Simulation summary

Task: estimate the r²SCAN+U+rVV10 result for CoF₁₂Ta₂ (P1̄, #2).
Answer: exfoliation energy 17.8 meV/Å², E_exfol/atom 28 meV/atom and monolayer E_vac − E_VBM 8.56 eV

Task: estimate the r²SCAN+rVV10 result for Ac(NO3)(OH)2 (P21).
Answer: exfoliation energy 60.5 meV/Å², E_exfol/atom 89 meV/atom and exfoliation energy without layer relaxation 81.0 meV/Å²

Task: estimate the r²SCAN+rVV10 result for GeSSe (P2₁/c, #14).
Answer: exfoliation energy 15.5 meV/Å², E_exfol/atom 65 meV/atom, monolayer E_vac − E_VBM 6.24 eV and E_vac − E_CBM (monolayer) 3.72 eV

Task: estimate the r²SCAN+rVV10 result for CrTi3Se8 (R-3m).
Answer: exfoliation energy 19.1 meV/Å², E_exfol/atom 68 meV/atom, E_exf (lower-energy stacking) 21.7 meV/Å², density of states D(EF) of the free-standing layer 0.24 per eV per atom and single-layer work function Φ 5.91 eV

Task: estimate the r²SCAN+rVV10 result for GeS₂ (P4₂/nmc, #137).
Answer: exfoliation energy 17.6 meV/Å², E_exfol/atom 71 meV/atom, monolayer E_vac − E_VBM 5.91 eV and E_vac − E_CBM (monolayer) 4.02 eV

Task: estimate the r²SCAN+rVV10 result for Mo₆SnTe₆ (C2/m, #12).
Answer: exfoliation energy 21.7 meV/Å², E_exfol/atom 74 meV/atom, density of states D(EF) of the free-standing layer 0.14 per eV per atom, valence–conduction band overlap in the monolayer 0.10 eV and single-layer work function Φ 4.45 eV

Q: What does r²SCAN+rVV10 give for P₂S₆Te (R3, #146)?
A: The exfoliation energy is 15.0 meV/Å², the E_exfol/atom is 55 meV/atom and the monolayer E_vac − E_VBM is 6.40 eV.

Q: What does r²SCAN+rVV10 give for Br₆Na₂Re (R3̄, #148)?
A: The exfoliation energy is 11.7 meV/Å², the E_exfol/atom is 56 meV/atom and the monolayer E_vac − E_VBM is 6.85 eV.

Q: What does r²SCAN+rVV10 give for C₁₆H₂₀CuMo₆N₆O₂₂ (P1̄, #2)?
A: The exfoliation energy is 37.2 meV/Å², the E_exfol/atom is 41 meV/atom, the exfoliation energy without layer relaxation is 44.8 meV/Å² and the monolayer E_vac − E_VBM is 4.37 eV.

Q: What does r²SCAN+rVV10 give for Mn₃RhTe₈ (R3̄m, #166)?
A: The exfoliation energy is 22.9 meV/Å², the E_exfol/atom is 97 meV/atom, the E_exf (lower-energy stacking) is 24.8 meV/Å², the density of states D(EF) of the free-standing layer is 0.28 per eV per atom and the single-layer work function Φ is 4.98 eV.

Task: estimate the r²SCAN+rVV10 result for BaGaIr (P4/nmm, #129).
Answer: exfoliation energy 31.5 meV/Å², E_exfol/atom 103 meV/atom and monolayer E_vac − E_VBM 2.21 eV

Q: What does r²SCAN+rVV10 give for AgO₃Se (C2/m, #12)?
A: The exfoliation energy is 20.6 meV/Å², the E_exfol/atom is 50 meV/atom, the monolayer E_vac − E_VBM is 5.92 eV, the E_vac − E_CBM (monolayer) is 5.41 eV and the out-of-plane distance between a layer's outermost nuclei is 4.52 angstrom.

Q: What does r²SCAN+rVV10 give for BaCoP (P4/nmm, #129)?
A: The exfoliation energy is 43.2 meV/Å², the E_exfol/atom is 107 meV/atom, the density of states D(EF) of the free-standing layer is 0.57 per eV per atom, the single-layer work function Φ is 2.90 eV and the monolayer total magnetic moment is 0.18 μB per formula unit.

Task: estimate the r²SCAN+rVV10 result for AsS₂Sb₂ (C2/m, #12).
Answer: exfoliation energy 31.9 meV/Å², E_exfol/atom 144 meV/atom and monolayer E_vac − E_VBM 4.63 eV

Task: estimate the r²SCAN+rVV10 result for Ge2IrTe2Se2 (C2/m).
Answer: exfoliation energy 30.7 meV/Å², E_exfol/atom 95 meV/atom, density of states D(EF) of the free-standing layer 0.64 per eV per atom, single-layer work function Φ 5.70 eV and out-of-plane distance between a layer's outermost nuclei 6.25 angstrom

Q: What does r²SCAN+rVV10 give for HfTe2 (R-3m)?
A: The exfoliation energy is 17.5 meV/Å², the E_exfol/atom is 80 meV/atom, the E_exf (lower-energy stacking) is 20.1 meV/Å², the single-layer work function Φ is 4.82 eV and the out-of-plane distance between a layer's outermost nuclei is 3.48 angstrom.

Q: What does r²SCAN+rVV10 give for AsP (P-3m1)?
A: The exfoliation energy is 15.6 meV/Å², the E_exfol/atom is 80 meV/atom, the vacuum level difference between the two sides of the monolayer is 0.47 eV and the out-of-plane distance between a layer's outermost nuclei is 1.30 angstrom.

Task: estimate the r²SCAN+rVV10 result for AuBr (P4₂/ncm, #138).
Answer: exfoliation energy 16.3 meV/Å², E_exfol/atom 70 meV/atom, monolayer E_vac − E_VBM 5.54 eV and E_vac − E_CBM (monolayer) 3.25 eV

Task: estimate the r²SCAN+rVV10 result for NiRhSr₂ (R3m, #160).
Answer: exfoliation energy 39.0 meV/Å², E_exfol/atom 146 meV/atom, density of states D(EF) of the free-standing layer 0.51 per eV per atom, single-layer work function Φ 2.79 eV and out-of-plane distance between a layer's outermost nuclei 3.76 angstrom

Task: estimate the r²SCAN+rVV10 result for PS₂Se₂Y (P1̄, #2).
Answer: exfoliation energy 15.2 meV/Å², E_exfol/atom 54 meV/atom, monolayer E_vac − E_VBM 6.34 eV and E_vac − E_CBM (monolayer) 4.27 eV

Task: estimate the r²SCAN+rVV10 result for LiPuBr4 (P2/m).
Answer: exfoliation energy 11.2 meV/Å², E_exfol/atom 55 meV/atom, monolayer E_vac − E_VBM 6.11 eV and E_vac − E_CBM (monolayer) 5.05 eV

Task: estimate the r²SCAN+rVV10 result for TiHTeI (R3m).
Answer: exfoliation energy 21.6 meV/Å², E_exfol/atom 61 meV/atom, vacuum level difference between the two sides of the monolayer 0.98 eV and out-of-plane distance between a layer's outermost nuclei 3.84 angstrom

Task: estimate the r²SCAN+rVV10 result for C₁₂H₆F₂N₂O₄Zn (Fdd2, #43).
Answer: exfoliation energy 18.7 meV/Å², E_exfol/atom 40 meV/atom, monolayer E_vac − E_VBM 6.34 eV and E_vac − E_CBM (monolayer) 3.00 eV

Q: What does r²SCAN+U+rVV10 give for Mg2NiCl6 (C2/m)?
A: The exfoliation energy is 12.0 meV/Å², the E_exfol/atom is 44 meV/atom, the monolayer E_vac − E_VBM is 8.01 eV and the E_vac − E_CBM (monolayer) is 4.58 eV.